Computed values

Compound	Space group	Functional	Calculated band gap [eV]
double perovskite LiBa2ReO6	-	HSE06	3.25
cubic Ba2ZnUO6	Fm-3m, no. 225	HSE06	3.73
orthorhombic Ac4PoTe5	Pmc21, no. 26	r2SCANh	1.12
hexagonal LaPt4	P6/mmm, no. 191	r2SCAN	0.00